Task: estimate the r2SCAN result for a Cu-for-Fe substitution (Cu_Fe) in triclinic FeRh₂Se₄ (space group P1̄, triclinic) (1/4 substitution).
Answer: density of states within about 0.4 eV of the Fermi level 0.391 states/eV per atom, spin polarisation near the Fermi level -4.76 %, net spin moment of the cell 3.567 μB and largest spin moment on one atom 3.303 μB

Task: estimate the HSE12 result for an In-for-Mg substitution (In_Mg) in cubic MgTi₃C (space group Pm3̄m, cubic) (1/8 substitution).
Answer: density of states within about 0.4 eV of the Fermi level 0.378 states/eV per atom

Task: estimate the r2SCAN result for monoclinic La₃Ag₄Sn₂Ge₂ (space group C2/m, monoclinic).
Answer: density of states within about 0.4 eV of the Fermi level 0.280 states/eV per atom

Q: What does HISS give for Ga substituting for Si (site 3 of 3) in Sc2CoPt3Si4 (space group P-4m2) (1 in 16)?
A: The density of states within about 0.4 eV of the Fermi level is 0.301 states/eV per atom.

Task: estimate the r2SCAN+SOC result for an Ag-for-Mg substitution (Ag_Mg) in tetragonal MgSc₃Ru₂ (space group P4/mmm, tetragonal) (Ag doping level: 11.1%).
Answer: density of states within about 0.4 eV of the Fermi level 0.564 states/eV per atom

Task: estimate the r2SCAN result for monoclinic Nb₃Mo₂CrN₆ (space group C2/m, monoclinic) (remark: not the ground state; doubtful).
Answer: density of states within about 0.4 eV of the Fermi level 0.441 states/eV per atom

Task: estimate the SOGGA result for Y2CuSe (space group R-3m).
Answer: density of states within about 0.4 eV of the Fermi level 0.737 states/eV per atom

Task: estimate the PBEsol result for a Zr-for-Sc substitution (Zr_Sc) (15-fold site) in hexagonal Sc₅Si₃ (space group P6₃/mcm, hexagonal) (1/20 substitution).
Answer: density of states within about 0.4 eV of the Fermi level 0.692 states/eV per atom

Q: What does LDA give for rhombohedral V₂Nb₃Ta₂C₇ (space group R3m, rhombohedral)?
A: The density of states within about 0.4 eV of the Fermi level is 0.431 states/eV per atom.

Task: estimate the r2SCAN+SOC result for the neutral S vacancy (V_S) (site 3 of 7) in trigonal W₃SnS₇Se (space group P3m1, trigonal) (simulation box of 36 atoms) (remark: doubtful: the cells may differ in a second way, such as a distortion that only some of them made, so their differences needn't come from the stated change).
Answer: density of states within about 0.4 eV of the Fermi level 0.033 states/eV per atom

Q: What does HSE06 give for the neutral U vacancy (V_U) in tetragonal UIrSi₃ (space group I4mm, tetragonal) (simulation box of 25 atoms)?
A: The density of states within about 0.4 eV of the Fermi level is 0.281 states/eV per atom, the spin polarisation near the Fermi level is 12.94 %, the net spin moment of the cell is 8.995 μB and the largest spin moment on one atom is 2.044 μB.

Task: estimate the PBEsol result for a neutral Sc-on-Ru antisite (Sc_Ru) in rhombohedral Sc₂Ru₃Co (space group R3̄m, rhombohedral) (simulation box of 24 atoms).
Answer: density of states within about 0.4 eV of the Fermi level 0.987 states/eV per atom, spin polarisation near the Fermi level -11.93 %, net spin moment of the cell 1.899 μB and largest spin moment on one atom 0.613 μB

Task: estimate the BEEF-vdW result for rhombohedral La₂Ir₃Ga (space group R3̄m, rhombohedral).
Answer: density of states within about 0.4 eV of the Fermi level 0.554 states/eV per atom

Task: estimate the r2SCAN result for a neutral Ir-on-Rh antisite in Pu2Ir3Rh3B4 (space group P6/mmm) (24-atom cell).
Answer: density of states within about 0.4 eV of the Fermi level 0.581 states/eV per atom, spin polarisation near the Fermi level 60.09 %, net spin moment of the cell 21.1 μB and largest spin moment on one atom 5.350 μB

Task: estimate the HISS result for an Au-for-Ru substitution (Au_Ru) in cubic RuFeIrSi (space group F4̄3m, cubic) (Au doping level: 25%).
Answer: density of states within about 0.4 eV of the Fermi level 0.264 states/eV per atom, spin polarisation near the Fermi level 24.07 %, net spin moment of the cell 19.01 μB and largest spin moment on one atom 3.587 μB

Task: estimate the PBEsol result for an Ir-for-W substitution (Ir_W) in tetragonal ditungsten boride (space group I4/mcm, tetragonal) (1/16 substitution).
Answer: density of states within about 0.4 eV of the Fermi level 0.502 states/eV per atom

Task: estimate the HISS result for La3W2N6 (space group I4/mmm).
Answer: density of states within about 0.4 eV of the Fermi level 0.257 states/eV per atom

Q: What does HSE06 give for EuGe2-type barium disilicide?
A: The density of states within about 0.4 eV of the Fermi level is 0.213 states/eV per atom.

Task: estimate the r2SCAN result for Mo substituting for Au in A15 V3Au (space group Pm-3n) (1 in 8).
Answer: density of states within about 0.4 eV of the Fermi level 1.221 states/eV per atom

Q: What does r2SCAN give for C substituting for B (next to 2 B) in W3RhB3 (space group Cmcm) (1 in 18)?
A: The density of states within about 0.4 eV of the Fermi level is 0.380 states/eV per atom.

Q: What does r2SCAN give for a Cd-for-Ga substitution (Cd_Ga) (16-fold site) in monoclinic Y₇Ga₃N₂ (space group P2/m, monoclinic) (1/6 substitution)?
A: The density of states within about 0.4 eV of the Fermi level is 0.473 states/eV per atom.

Q: What does r2SCAN give for orthorhombic KAu₃Sn₃ (space group Pmmn, orthorhombic)?
A: The density of states within about 0.4 eV of the Fermi level is 0.322 states/eV per atom.

Task: estimate the rev-vdW-DF2 result for a Si-for-Se substitution (Si_Se) (site 3 of 4) in 6R-tantalum diselenide (space group R3m, rhombohedral) (1/16 substitution).
Answer: density of states within about 0.4 eV of the Fermi level 0.483 states/eV per atom

Task: estimate the HSE12 result for a neutral Sn-on-Ag antisite (Sn_Ag) (site 1 of 2) in tetragonal Ag₂CuSnS₄ (space group I4̄, tetragonal) (simulation box of 32 atoms).
Answer: density of states within about 0.4 eV of the Fermi level 0.272 states/eV per atom

Q: What does vdW-DF3-opt1 give for orthorhombic Mo₄C₃Si (space group Pmm2, orthorhombic)?
A: The density of states within about 0.4 eV of the Fermi level is 0.372 states/eV per atom.

Task: estimate the BLYP result for a neutral Sn vacancy in MnSn2SbO8 (space group Cmmm) (24-atom cell).
Answer: density of states within about 0.4 eV of the Fermi level 0.281 states/eV per atom, spin polarisation near the Fermi level 27.84 %, net spin moment of the cell 3.294 μB and largest spin moment on one atom 2.422 μB

Task: estimate the LDA result for Zr substituting for Ta (next to 6 Nb, 6 Ta and 2 W) in Ta5Nb5W2 (space group C2/m) (1 in 15).
Answer: density of states within about 0.4 eV of the Fermi level 1.159 states/eV per atom

Q: What does PBEsol give for orthorhombic MgTi₅Ni₆ (space group Immm, orthorhombic)?
A: The density of states within about 0.4 eV of the Fermi level is 1.067 states/eV per atom.

Q: What does PBEsol give for the neutral Fe vacancy (V_Fe) (next to 8 Fe) in cubic Fe₇Rh (space group Im3̄m, cubic) (simulation box of 32 atoms)?
A: The density of states within about 0.4 eV of the Fermi level is 0.939 states/eV per atom, the spin polarisation near the Fermi level is 10.39 %, the net spin moment of the cell is 69.42 μB and the largest spin moment on one atom is 2.644 μB.

Q: What does BEEF-vdW give for a P-for-Te substitution (P_Te) in trigonal Pt₂Bi₃Te (space group P3̄, trigonal) (1/6 substitution) (remark: doubtful)?
A: The density of states within about 0.4 eV of the Fermi level is 0.522 states/eV per atom.

Q: What does PBEsol give for P substituting for O in NbO (space group Pm-3m) (8.33% P)?
A: The density of states within about 0.4 eV of the Fermi level is 0.390 states/eV per atom.

Q: What does PBEsol give for a neutral Rh-on-La antisite (Rh_La) in tetragonal LaRuRhAs₂ (space group I4̄m2, tetragonal) (simulation box of 25 atoms)?
A: The density of states within about 0.4 eV of the Fermi level is 0.523 states/eV per atom.